Computed values

With rev-vdW-DF2, we obtain for the reaction cyclo[CCHCH(O)CH2CH2CH]* + O* → cyclo[CCCH2CH2CH(O)CH]* + OH* on Ru(0001) (remark: not checked against measurements) a reaction energy (each species adsorbed separately) of 0.53 eV.